Computed values

| crystal | symmetry | theory | energy above hull [meV/atom] | cohesive energy [eV/atom] | density [g/cm³] |
|---|---|---|---|---|---|
| C16H8F6O2 | P21/c | r2SCAN+rVV10 | 293 | 5.29 | 1.78 |